compound & method & remark & energy change on moving the defect from bulk TaN to the boundary (negative if energetically favourable) [eV] \\
\hline
diffusion of the pair of substitutional Cl and a vacancy on N sites along the (11-21) twin boundary in WC-type TaN & DFT (r2SCAN) & not checked against measurements; not relaxed in its magnetic state & -4.10 \\